Simulation summary

Formula, Space group, Case, Theory, Result
rhombohedral Y8C3N, R-3m, -, BLYP, density of states within about 0.4 eV of the Fermi level 0.824 states/eV per atom
tetragonal CaZn4Si3, P4/mmm, -, HSE06 hybrid DFT, density of states within about 0.4 eV of the Fermi level 0.146 states/eV per atom
trigonal ordered TaWS1.5Se2.5, P3m1, "neutral W vacancy defect (site 2 of 2), calculated in a cell of 48 atoms", HSE06 hybrid DFT, density of states within about 0.4 eV of the Fermi level 0.376 states/eV per atom
trigonal WMo2VSe8, P3m1, "neutral Se vacancy defect (site 5 of 8), calculated in a cell of 36 atoms", rVV10, density of states within about 0.4 eV of the Fermi level 0.217 states/eV per atom; spin polarisation near the Fermi level -20.94 %; net spin moment of the cell 2.767 μB; largest spin moment on one atom 0.914 μB
tetragonal PtAgCu6, P4/mmm, "neutral antisite Pt on the Ag sublattice, calculated in a cell of 32 atoms", r²SCAN+SOC, density of states within about 0.4 eV of the Fermi level 0.303 states/eV per atom
orthorhombic ZrNb3Ta2Au4, Amm2, -, HSE12, density of states within about 0.4 eV of the Fermi level 0.477 states/eV per atom; energy of mixing from Nb2TaAu2 and Zr2TaAu2 in the I4/mmm structure 0.394 meV/atom
orthorhombic Pd7Au3Zn2, Fmmm, "Zn-site Al, 1/6 substitution", HSE06 hybrid DFT, density of states within about 0.4 eV of the Fermi level 0.349 states/eV per atom
δ-AuSn, -, "Au-site Ga, doped with 6.25% gallium", DFT (PBEsol), density of states within about 0.4 eV of the Fermi level 0.365 states/eV per atom
trigonal diiron silicide, P-3m1, "Si-site Sb, 1/12 substitution", BEEF-vdW, density of states within about 0.4 eV of the Fermi level 0.650 states/eV per atom; spin polarisation near the Fermi level 25.49 %; net spin moment of the cell 25.24 μB; largest spin moment on one atom 2.595 μB
orthorhombic TaIr, Pmma, -, r²SCAN+SOC, density of states within about 0.4 eV of the Fermi level 0.753 states/eV per atom
tetragonal Ca2AgIn8, P4/mmm, -, DFT (PBEsol), density of states within about 0.4 eV of the Fermi level 0.437 states/eV per atom
rhombohedral FeCo3PtNi3, R-3m, "neutral Fe vacancy defect, calculated in a cell of 32 atoms", HSE06 hybrid DFT, density of states within about 0.4 eV of the Fermi level 0.314 states/eV per atom; spin polarisation near the Fermi level -41.40 %; largest spin moment on one atom 3.366 μB